compound & space group & system & method & remark & result \\
\hline
PaMo$_6$S$_8$ & R$\bar{3}$, No. 148 & - & r2SCAN & - & electron density-of-states effective mass 3.2 m_0; CB effective density of states at 300 K 1.4e+20 cm⁻³; gap to the next-higher conduction band in the same spin channel 0.00 eV; ΔE from CBM to opposite-spin CBM 0.40 eV; hole effective mass 3.0 m_0; effective hole mass for density of states calculations 3.1 m_0 \\
YBi$_2$O$_4$Te & P4/mmm, No. 123 & - & r2SCAN & - & avg. Bader charge (Y) 2.29 e; avg. Bader charge (Bi) 1.78 e; avg. Bader charge (O) -1.32 e; avg. Bader charge (Te) -0.56 e \\
Rb2AmO4 & I4/mmm & - & HSE06 & - & theoretical band-gap energy 1.66 eV \\
LaAlGeO5 & C2/c & - & r2SCAN & elastically unstable & elastic modulus c$_{46}$ 26.1 GPa \\
Mg$_5$Pd$_2$Ag & Pbam, No. 55 & - & r2SCAN & - & average Bader volume of Mg 6.6 Å³; average Bader volume of Pd 36.8 Å³; average Bader volume of Ag 34.1 Å³ \\
Ba$_2$NpF$_8$ & C2/m, No. 12 & - & r2SCAN+U & - & modulus of the Np atomic spin moment with SO coupling 2.47 μB; total spin magnetic moment with spin-orbit coupling 2.88 μB per formula unit \\
Sr$_2$PtCu$_3$Sb$_4$ & P$\bar{4}$m2, No. 115 & antimony-121 Mössbauer spectra & r2SCAN & - & average isomer shift relative to InSb 0.21 mm/s \\
Y$_2$Pd$_5$Sn$_2$ & P4/mmm, No. 123 & - & r2SCAN & - & spectral width of the indefinite-permittivity range 0.00 eV; avg. Im ε$_{inter}$ for λ from 800 to 2500 nm 34 \\
AcCoC$_2$ & Amm2, No. 38 & - & r2SCAN & - & ω$_p$ 1.26 eV; root-mean-square Fermi velocity 1.71 ×10⁵ m/s; bulk resistivity × electron mean free path 56.6 ×10⁻¹⁶ Ω m²; lowest plasma frequency ω$_p$ 1.21 eV; highest plasma frequency ω$_p$ in any direction 1.31 eV; resistivity–mean free path product along the best axis 53.3 ×10⁻¹⁶ Ω m² \\
Ba$_2$ZrTaS$_6$ & R$\bar{3}$m, No. 166 & - & r2SCAN & - & volume 24.6 A^3/atom \\
CsTaTeO6 & P312 & - & r2SCAN & - & Cs 5p electron count per atom (filled states) 6.0; occupied Cs 5p band center relative to the valence band maximum -5.22 eV; Ta 5d electron count per atom (filled states) 2.3; occupied Ta 5d band center relative to the valence band maximum -3.24 eV; Te 5s electron count per atom (filled states) 0.7; occupied Te 5s band center relative to the valence band maximum -8.83 eV \\
Na2Cu2Si4O11·2H2O & P-1 & - & HSE06 & - & theoretical E$_g$ (direct) 4.50 eV \\
Sc2Fe3Ga4 & Fmmm & - & r2SCAN & - & Ga 4p electron count per atom (filled states) 2.4; barycentre of the filled part of the Ga 4p band referenced to the Fermi energy -3.37 eV \\
BaCuGe$_3$ & I4mm, No. 107 & - & r2SCAN & - & G 41.2 GPa; Young's modulus E 102 GPa; ν 0.24; calculated density 6.56 g cm⁻³; K 65.4 GPa; elastic anisotropy index Aᵁ 0.22 \\
K$_3$LaO$_3$ & Imma, No. 74 & - & r2SCAN & - & theoretical band-gap energy 1.57 eV \\
ScCoB$_2$ & Pnma, No. 62 & - & r2SCAN & - & interband ε$_2$ at 0.5 eV 22; interband ε$_2$ at 0.75 eV 27; interband ε$_2$ at 1 eV 26; interband ε$_2$ at 1.25 eV 30; interband ε$_2$ at 1.5 eV 31; interband ε$_2$ at 2 eV 17 \\
Mn3Fe & I4/mmm & - & r2SCAN & - & elastic modulus c$_{11}$ 163 GPa; elastic modulus c$_{12}$ 68.3 GPa; elastic modulus c$_{13}$ 76.6 GPa; elastic modulus c$_{33}$ 144 GPa; elastic modulus c$_{44}$ 95.9 GPa; elastic modulus c$_{66}$ 116 GPa \\
C$_7$H$_6$AgF$_3$N$_4$O$_3$S & P2$_1$, No. 4 & - & r2SCAN+rVV10 shifted to the HSE06 gap & - & refractive index along the b axis at 589 nm 1.56; principal refractive index at 589 nm (22° from a) 1.77; index of refraction at 589 nm for light polarized 22° from the c-axis 1.86 \\
Hf$_5$CN$_4$ & R$\bar{3}$m, No. 166 & - & r2SCAN & - & bare conduction-electron plasma energy E$_p$ 7.56 eV; smallest principal Drude plasma energy ħω_p 6.89 eV; lowest-energy plasmon 19.24 eV; plasmonic figure of merit −ε′/ε″ at 633 nm 6.6; solar absorptivity of the opaque material 17 %; fraction of daylight transmitted by a 10-nm-thick film 71 % \\
ZnNiPdF$_6$ & P$\bar{3}$1c, No. 163 & - & r2SCAN+U & - & hole effective density of states (Nv) at 300 K 1.3e+20 cm⁻³; valence-band separation E$_{v1}$ − E$_{v2}$ within the VBM spin channel 0.00 eV; energy separation between the spin-up and spin-down valence-band maxima 0.29 eV \\
Mn$_4$ZnSnC$_2$ & P$\bar{6}$m2, No. 187 & - & r2SCAN & - & Fermi-level density of states g(E$_F$) in the presence of SOC 0.35 per eV per atom \\
HfNb2AlC2 & P63/mmc & - & r2SCAN & - & bare conduction-electron plasma energy E$_p$ 3.79 eV; smallest principal Drude plasma energy ħω_p 2.03 eV; lowest-energy plasmon 20.63 eV; solar absorptivity of the opaque material 49 %; fraction of daylight transmitted by a 10-nm-thick film 26 %; spectral width of the indefinite-permittivity range 0.05 eV \\
Cs$_4$AuI$_2$Br & P2/m, No. 10 & - & r2SCAN+rVV10 & - & energy above the convex hull 63 meV/atom; cohesion energy 2.85 eV per atom; calculated density 4.31 g cm⁻³; heat of formation with spin-orbit effects included -1.410 eV per atom \\
ZrRuB$_4$ & Pbam, No. 55 & - & r2SCAN & - & bare conduction-electron plasma energy E$_p$ 3.72 eV; smallest principal Drude plasma energy ħω_p 3.31 eV; lowest-energy plasmon 22.89 eV; solar absorptivity of the opaque material 44 %; fraction of daylight transmitted by a 10-nm-thick film 22 %; spectral width of the indefinite-permittivity range 0.00 eV \\